ScOsGe in P-62m, face: (0 0 1), rich: Ge | r2SCAN meta-GGA | surface energy of the lowest termination of (001) at the Ge-rich limit: 1.35 J/m²
Ge3 Ni2 Sc1 in I4/mmm, no. 139, face: (0 0 1), rich: Ge | r2SCAN meta-GGA | surface energy of the lowest termination of (001) at the Ge-rich limit: 1.01 J/m² | work function of the lowest termination of (001) at the Ge-rich limit: 4.84 eV